First-principles data

| Compound | Symmetry | Case | Functional | Lattice parameter a [Å] | Unit cell dimension b [Å] | Lattice parameter c [Å] | ρ [g cm⁻³] | Mean nearest-neighbour (NN) spacing [Å] | Shortest center-to-vertex distance in the Hf coordination polyhedron [Å] |
|---|---|---|---|---|---|---|---|---|---|
| MoHfLi2O6 | C2 | -2.4% biaxial strain in the (010) plane | PBE | 4.976 | 9.898 | 5.004 | 5.273 | 1.939 | 2.020 |